DFT results

According to an optimally tuned hybrid (PBE-based, with a spin-orbit correction), LiGa5S8 (space group C2) has an offset of the lowest direct gap above the band gap, calculated with the optimally tuned hybrid of 0.00 eV. At the an optimally tuned hybrid (PBE-based, with a spin-orbit correction) level, ScInSe$_{2}$ (space group R$\bar{3}$m) shows an offset of the lowest direct gap above the band gap, calculated with the optimally tuned hybrid of 0.96 eV. At the an optimally tuned hybrid (PBE-based, with a spin-orbit correction) level, HfTeO$_{5}$ (space group P$\bar{1}$) shows an offset of the lowest direct gap above the band gap, calculated with the optimally tuned hybrid of 0.08 eV. According to an optimally tuned hybrid (PBE-based, with a spin-orbit correction), Mg3GeTe (space group R-3m) has an offset of the lowest direct gap above the band gap, calculated with the optimally tuned hybrid of 0.72 eV. According to an optimally tuned hybrid (PBE-based, with a spin-orbit correction), LuYO$_{2}$(O$_{2}$) (space group Cm) has an offset of the lowest direct gap above the band gap, calculated with the optimally tuned hybrid of 0.16 eV. According to an optimally tuned hybrid (PBE-based, with a spin-orbit correction), K2HgTe (space group Fm-3m) has an offset of the lowest direct gap above the band gap, calculated with the optimally tuned hybrid of 0.00 eV. At the an optimally tuned hybrid (PBE-based, with a spin-orbit correction) level, ScSbO$_{4}$ (space group Pnc2) shows an offset of the lowest direct gap above the band gap, calculated with the optimally tuned hybrid of 0.08 eV. According to an optimally tuned hybrid (PBE-based, with a spin-orbit correction), NaCl-type BaO has an offset of the lowest direct gap above the band gap, calculated with the optimally tuned hybrid of 0.00 eV. At the an optimally tuned hybrid (PBE-based, with a spin-orbit correction) level, orthorhombic Ba$_{2}$In$_{2}$O$_{5}$ shows an offset of the lowest direct gap above the band gap, calculated with the optimally tuned hybrid of 0.00 eV. According to an optimally tuned hybrid (PBE-based, with a spin-orbit correction), Ca$_{2}$As$_{2}$O$_{7}$ (space group P$\bar{1}$) has an offset of the lowest direct gap above the band gap, calculated with the optimally tuned hybrid of 0.11 eV. According to an optimally tuned hybrid (PBE-based, with a spin-orbit correction), LiLu$_{3}$Cu$_{2}$S$_{6}$ (space group P31m) has an offset of the lowest direct gap above the band gap, calculated with the optimally tuned hybrid of 0.59 eV. According to an optimally tuned hybrid (PBE-based, with a spin-orbit correction), InSiAsO$_{6}$ (space group P312) has an offset of the lowest direct gap above the band gap, calculated with the optimally tuned hybrid of 0.20 eV. According to an optimally tuned hybrid (PBE-based, with a spin-orbit correction), Cu$_{2}$ZnSiSe$_{2}$S$_{2}$ (space group C2) has an offset of the lowest direct gap above the band gap, calculated with the optimally tuned hybrid of 0.00 eV. According to an optimally tuned hybrid (PBE-based, with a spin-orbit correction), InAlAs2 (space group Pna21) has an offset of the lowest direct gap above the band gap, calculated with the optimally tuned hybrid of 0.00 eV. According to an optimally tuned hybrid (PBE-based, with a spin-orbit correction), tetragonal BaO2 (space group I4/mmm) has an offset of the lowest direct gap above the band gap, calculated with the optimally tuned hybrid of 0.00 eV. According to an optimally tuned hybrid (PBE-based, with a spin-orbit correction), Tl$_{4}$Sr$_{3}$O$_{5}$ (space group P2$_{1}$/m) has an offset of the lowest direct gap above the band gap, calculated with the optimally tuned hybrid of 0.10 eV. At the an optimally tuned hybrid (PBE-based, with a spin-orbit correction) level, Zn$_{9}$Ge$_{8}$Ta$_{2}$O$_{30}$ (space group R3) shows an offset of the lowest direct gap above the band gap, calculated with the optimally tuned hybrid of 0.06 eV. According to an optimally tuned hybrid (PBE-based, with a spin-orbit correction), ZnGa$_{2}$GeN$_{4}$ (space group I$\bar{4}$2m) has an offset of the lowest direct gap above the band gap, calculated with the optimally tuned hybrid of 0.00 eV. According to an optimally tuned hybrid (PBE-based), TlErZnS3 (space group Cmcm) (remark: 4f levels left out) has an offset of the lowest direct gap above the band gap, calculated with the optimally tuned hybrid of 0.15 eV, a tuned short-range Fock exchange fraction α of 30.1 % and a Wannier spread Ω of the orbital used for tuning of 2.51 Å². At the an optimally tuned hybrid (PBE-based) level, K$_{2}$MgP$_{2}$S$_{6}$ (space group P2$_{1}$/c) shows an offset of the lowest direct gap above the band gap, calculated with the optimally tuned hybrid of 0.13 eV, a tuned short-range Fock exchange fraction α of 34.2 % and a Wannier spread Ω of the orbital used for tuning of 2.04 Å². At the an optimally tuned hybrid (PBE-based, with a spin-orbit correction) level, FeSi-type RuSi (space group P2$_{1}$3) shows an offset of the lowest direct gap above the band gap, calculated with the optimally tuned hybrid of 0.10 eV. According to an optimally tuned hybrid (PBE-based, with a spin-orbit correction), SrBiO$_{3}$ (space group P2$_{1}$/c) has an offset of the lowest direct gap above the band gap, calculated with the optimally tuned hybrid of 0.79 eV. According to an optimally tuned hybrid (PBE-based, with a spin-orbit correction), K3SbS3 (space group P213) has an offset of the lowest direct gap above the band gap, calculated with the optimally tuned hybrid of 0.09 eV. According to an optimally tuned hybrid (PBE-based, with a spin-orbit correction), CsAlO(TeO$_{3}$) (space group Cmc2$_{1}$) has an offset of the lowest direct gap above the band gap, calculated with the optimally tuned hybrid of 0.00 eV. At the an optimally tuned hybrid (PBE-based, with a spin-orbit correction) level, Li$_{3}$Ba$_{4}$CuP$_{4}$ (space group P6$_{3}$/mmc) shows an offset of the lowest direct gap above the band gap, calculated with the optimally tuned hybrid of 0.00 eV. At the an optimally tuned hybrid (PBE-based, with a spin-orbit correction) level, Ag$_{3}$ReO$_{4}$Te (space group P2$_{1}$3) shows an offset of the lowest direct gap above the band gap, calculated with the optimally tuned hybrid of 0.14 eV. At the an optimally tuned hybrid (PBE-based, with a spin-orbit correction) level, MgZnAl$_{4}$O$_{8}$ (space group R3m) shows an offset of the lowest direct gap above the band gap, calculated with the optimally tuned hybrid of 0.00 eV. At the an optimally tuned hybrid (PBE-based, with a spin-orbit correction) level, CdZnO2 (space group Pna21) shows an offset of the lowest direct gap above the band gap, calculated with the optimally tuned hybrid of 0.00 eV. At the an optimally tuned hybrid (PBE-based, with a spin-orbit correction) level, Cs3BiO3 (space group P213) shows an offset of the lowest direct gap above the band gap, calculated with the optimally tuned hybrid of 0.00 eV. At the an optimally tuned hybrid (PBE-based, with a spin-orbit correction) level, GeTa2O6 (space group Cc) shows an offset of the lowest direct gap above the band gap, calculated with the optimally tuned hybrid of 0.01 eV. According to an optimally tuned hybrid (PBE-based, with a spin-orbit correction), CdAs$_{2}$ (space group I4$_{1}$22) has an offset of the lowest direct gap above the band gap, calculated with the optimally tuned hybrid of 0.56 eV. At the an optimally tuned hybrid (PBE-based) level, cubic pyrochlore Tb$_{2}$Ge$_{2}$O$_{7}$ (remark: 4f levels left out) shows an offset of the lowest direct gap above the band gap, calculated with the optimally tuned hybrid of 0.14 eV, a tuned short-range Fock exchange fraction α of 26.3 % and a Wannier spread Ω of the orbital used for tuning of 1.06 Å².